DFT results

| crystal | space group | case | theory | remark | average defect scattering rate of 1.5 THz phonons from the force-constant difference alone [ns⁻¹] | average defect scattering rate of 3 THz phonons from the force-constant difference alone [ns⁻¹] |
|---|---|---|---|---|---|---|
| zinc indium gallium oxide (ZnInGaO4) | R3m | Mg substituting for Ga, ordered model, charge -1, no free-carrier scattering, 1e20 defects/cm³ | PBEsol (partly with r2SCAN force constants) + T-matrix and Boltzmann transport | the same calculation in r2SCAN missed its lab check on dopants that give free carriers; the defect's scattering is probably a little low; the real, disordered material conducts heat much less well | 0.25 | 9.1 |